Calculated properties

PBEsol on rescaled r2SCAN geometries gives the C-H pair (interstitial C and interstitial H) in Cu [Fm-3m] (108-site supercell, 3.63 Å apart, sharing 1 host neighbour, C beside 6 Cu, H beside 6 Cu) (remark: not checked against measurements) a pair binding energy (positive when binding is favorable) of -0.015 eV.